Simulation summary

BN in the cubic F-43m structure with 1.56% of the N atoms replaced by Si (1.3×10²¹ cm⁻³), periodically repeated neutral impurity with 3m point symmetry, at the pure host's r2SCAN lattice constants, SOC not included by r2SCAN (remark: not checked against measurements; another form is close in energy, and other methods may prefer it) -> calculated mean energy of the lowest minority-spin Si p level in the gap (above the valence band edge) 1.67 eV, calculated bottom of the lowest minority-spin Si p level in the gap (above the valence band edge) 1.49 eV, calculated top of the lowest minority-spin Si p level in the gap (above the valence band edge) 1.90 eV, filling of the lowest minority-spin Si p level in the gap 100 %, share on Si of the lowest minority-spin Si p level in the gap 27 %